{"compound": "W3MoS2Se6", "space_group": "Pm", "system": "As substituting for Se (site 5 of 6), 1 in 12", "method": "GGA-PBE", "remark": "doubtful: the moment doesn't fit the electron count, so bands are partly filled on this k-mesh", "calculated largest E_g near the Fermi energy [eV]": 0.584, "calculated E_gap (HOMO-LUMO) [eV]": 0.000}
{"compound": "orthorhombic GeSiO4", "space_group": "C222_1", "system": "neutral lithium interstitial defect, 24-atom cell, from the pure elements", "method": "GGA-PBEsol", "formation energy [eV]": -0.4}
{"compound": "Bi3SbSeTe5", "space_group": "P1", "system": "Pb substituting for Sb, 1 in 4", "method": "r2SCAN+rVV10", "ΔE_sub [eV]": -0.3}
{"compound": "monoclinic Ge2Si5", "space_group": "Cm", "system": "neutral germanium vacancy (site 3 of 4), 42-atom cell", "method": "LDA", "calculated E_gap (HOMO-LUMO) [eV]": 0.000}